Calculated properties

| Formula | Symmetry | Method | Density of states within about 0.2 eV of the Fermi energy [states/eV per atom] | Average electron speed at the Fermi level [10⁵ m/s] |
|---|---|---|---|---|
| orthorhombic Ag1 Rh1 W2 | Pmm2 | HSE12 | 0.431 | 5.889 |